DFT results

formula & system & functional & remark & Arrhenius parameter Ea for the rate constant from the adsorbed state at 250 °C [eV] & log10[k(250 °C)/s⁻¹] for the adsorbed precursor state reacting & log10 of the backward rate constant (s⁻¹) at 250 °C & log10 of the fraction of impinging molecules that react at 250 °C \\
\hline
a-HfO2 with an OH site density of 6.7 sites/nm² & reaction O-H* + Hf(OiPr)4 → O-Hf(OiPr)3* + iPrOH (Hf(OiPr)4 = tetraisopropoxohafnium), 2.39 nm² cell, gas at 10 Pa & transition-state theory on rev-vdW-DF2//r2SCAN+rVV10 & this method missed its lab check on sticking probabilities; one patch of a glass that a learned potential made & 0.68 & 6.2 & 13.0 & 0.0 \\